* alpha-arsenic(III) telluride: r²SCAN+rVV10 nearest neighbours (As–Te) 2.64 Å